Fe7Sn (I4/mmm), uniaxial [001] strain of -2% / PBEsol+DMFT / largest lasting magnetic moment of any d shell in the paramagnetic regime: 2.347 μ_B / maximum instantaneous local moment of a d shell: 2.610 μ_B
C6H10Cl4N4Pd (P-1), at 1.5 GPa / PET-OMAD-S+D3(BJ) (machine-learned potential) / volume per atom: 10.7 Å3/atom